Simulation summary

crystal; case; theory; remark; E_seg relative to the most stable bulk Mo site (negative = bound) [eV]
F diffusion along the bcc Mo Σ5[001](210) STGB; -; RPBE; the same calculation in r2SCAN missed its lab check; -2.46
S diffusion along the coincidence interface of Mo(001) with TiN(001); commensurate 8:9 interface supercell, rotated 45°, TiN strained -0.7%/-0.7%; r2SCAN meta-GGA; "this method missed its lab check; an idealized interface"; -2.79